DFT results

According to r2SCANh, trigonal IrNa2N [P3121, No. 152] has an E_form of -0.13 eV atom⁻¹.